Simulation summary

According to mBEEF, Mg6Sc6ZrTi2 in Fmmm, orthorhombic (remark: doubtful: it includes the strain energy of another functional's geometry) has a formation enthalpy of -0.01 eV atom⁻¹.

According to r²SCAN, ordered Hf0.5Ti0.5C in Pmmn, orthorhombic has a formation enthalpy of -1.04 eV atom⁻¹.

According to AM05, YScAlInN4 in Cm (remark: doubtful: it includes the strain energy of another functional's geometry) has a formation enthalpy of -1.04 eV atom⁻¹.

According to LDA, a 2D sheet of ordered WSe0.5Te1.5 in P2/m, monoclinic (1-layer slab) (remark: doubtful: it includes the strain energy of another functional's geometry) has a formation enthalpy of -0.17 eV atom⁻¹.

At the HSE06 level, Sr2CaPbS4 in P2/m, monoclinic shows a formation enthalpy of -1.88 eV atom⁻¹.

According to PBEsol, Pd3ZnIn2 in P4/mmm, tetragonal has a formation enthalpy of -0.52 eV atom⁻¹.

According to rVV10, Pt2B in Fddd (remark: doubtful: it includes the strain energy of another functional's geometry) has a formation enthalpy of -0.15 eV atom⁻¹.

According to SOGGA, Sn2SbAsSTe4 in C2/m, monoclinic (remark: doubtful: it includes the strain energy of another functional's geometry) has a formation enthalpy of -0.18 eV atom⁻¹.

According to r²SCAN, Zr3Ni4Si3Ge in Imm2, orthorhombic has a formation enthalpy of -0.89 eV atom⁻¹.

At the PET-OMat-S (machine-learned potential) level, AuCu4Ag2In2 in C2/m shows a formation enthalpy of 0.01 eV atom⁻¹.

At the PBEsol level, KNa3Nb4O12 in Im-3m, cubic shows a formation enthalpy of -2.60 eV atom⁻¹.

At the PBEsol level, Pb2SSe in P4/nmm shows a formation enthalpy of -0.54 eV atom⁻¹.

According to LAK, Rb3K5Pd4S4Se4 in P1, triclinic (remark: doubtful: it includes the strain energy of another functional's geometry) has a formation enthalpy of -1.08 eV atom⁻¹.

At the r2SCAN-L level, Zr2TiS6 in C2/m, monoclinic (remark: doubtful: it includes the strain energy of another functional's geometry) shows a formation enthalpy of -1.65 eV atom⁻¹.

At the r²SCAN level, LaY2Lu3N6 in C2/m shows a formation enthalpy of -1.89 eV atom⁻¹.

At the optB86b-vdW level, Ge2SnTe4 in C2/m, monoclinic (remark: doubtful: it includes the strain energy of another functional's geometry) shows a formation enthalpy of -0.09 eV atom⁻¹.

At the r²SCAN level, Fe2Co5RuGa8 in I4/mmm, tetragonal shows a formation enthalpy of -0.15 eV atom⁻¹.

At the PBEsol level, ZrTi2Pt4Si4 in Imm2, orthorhombic shows a formation enthalpy of -0.94 eV atom⁻¹.

According to r²SCAN, BaGa4O7 in P63/m has a formation enthalpy of -2.32 eV atom⁻¹.

According to HSE06, VMo8 in I4/mmm (remark: doubtful: it includes the strain energy of another functional's geometry) has a formation enthalpy of -0.05 eV atom⁻¹.

According to r²SCAN, Ca2MnV2O8 in C2/m, monoclinic has a formation enthalpy of -2.80 eV atom⁻¹.

According to rMS-RPBEl, ordered In0.875Ga0.125Se in R3m, rhombohedral (remark: doubtful: it includes the strain energy of another functional's geometry) has a formation enthalpy of -0.47 eV atom⁻¹.

According to PET-OMat-S (machine-learned potential), Co8ZnCdSi6 in R3 has a formation enthalpy of -0.33 eV atom⁻¹.

According to HSE06, La2AsSe in P4/mmm, tetragonal (remark: doubtful: it includes the strain energy of another functional's geometry) has a formation enthalpy of -2.06 eV atom⁻¹.